* bond-breaking step that turns adsorbed TiF₂ into adsorbed TiF plus fluorine adatom on N/Ti-terminated TiN(100): optB88-vdW//rev-vdW-DF2 (remark: the same calculation in rev-vdW-DF2 missed its lab check) forward activation barrier from the adsorbed reactant 1.56 eV
* the reaction BHF* → BF* + H* on Ir(211): optB88-vdW//rev-vdW-DF2 (remark: the same calculation in rev-vdW-DF2 missed its lab check; the saddle is mainly another motion than the bond's breaking) forward activation barrier from the adsorbed reactant 0.03 eV
* the reaction CHC* → C2* + H* on Ni-terminated δ-Ni2Si(100) (axes b < a < c): RPBE//rev-vdW-DF2 forward activation barrier from the adsorbed reactant 0.97 eV
* the reaction cyclo[C(CH2CH3)(SiI3)CHCHCHCH]* → cyclo[C(CH2CH3)(SiI2)CHCHCHCH]* + I* on Ni/Si-terminated NiSi(111): RPBE//rev-vdW-DF2 (remark: the barrier may be too low, as DFT didn't follow the whole path) forward activation barrier from the adsorbed reactant 0.65 eV, transition-state level on the energy profile, with the gas-phase reactant as zero 0.53 eV
* IrAl(110), Al/Ir-terminated: cyclo[C(CCH₂)CHCHCHCH]* → cyclo[C(CCH)CHCHCHCH]* + H*: rev-vdW-DF2 (remark: this method missed its lab check) forward activation barrier from the adsorbed reactant 0.70 eV, transition-state level on the energy profile, with the gas-phase reactant as zero -2.37 eV
* splitting of chemisorbed CHOH into adsorbed HCO and a hydrogen adatom on Al-terminated Al₃Ta(110): optB88-vdW//rev-vdW-DF2 (remark: the same calculation in rev-vdW-DF2 missed its lab check) forward activation barrier from the adsorbed reactant 0.93 eV
* RuO₃* → RuO₂* + O* on Ru(0001) already carrying 5.9 × 10¹⁴ N adatoms/cm², cell cross-section 1.02 nm^2: rev-vdW-DF2 (remark: this method missed its lab check on clean surfaces' barriers) forward activation barrier from the adsorbed reactant 0.19 eV, reverse reaction barrier with respect to separately adsorbed products 0.57 eV, change in apparent activation energy relative to the clean surface, both measured from the gas phase 1.23 eV
* SiBrI₃* → SiBrI₂* + I* on the Si-terminated C54-TiSi₂(111) surface: r²SCAN+rVV10//rev-vdW-DF2 (remark: the same calculation in rev-vdW-DF2 missed its lab check) forward activation barrier from the adsorbed reactant 0.22 eV, transition-state level on the energy profile, with the gas-phase reactant as zero -0.48 eV
* the reaction CH3C(C)CH* → CH3CC* + CH* on Al-terminated RuAl(100): RPBE//rev-vdW-DF2 forward activation barrier from the adsorbed reactant 1.83 eV
* CH₃CH₂CH* → CH₃CH₂C* + H* on Mo(321): rev-vdW-DF2 (remark: this method missed its lab check) forward activation barrier from the adsorbed reactant 0.26 eV
* the reaction SiCl3* → SiCl2* + Cl* on Si-terminated IrSi(011) (axes b < a < c): RPBE//rev-vdW-DF2 forward activation barrier from the adsorbed reactant 0.05 eV
* CO₂(ads) → CO(ads) + O(ads) on hexagonal MoSi₂(101̄1) (Si termination): r²SCAN+rVV10//rev-vdW-DF2 (remark: the same calculation in rev-vdW-DF2 missed its lab check) forward activation barrier from the adsorbed reactant 0.44 eV, transition-state level on the energy profile, with the gas-phase reactant as zero -0.28 eV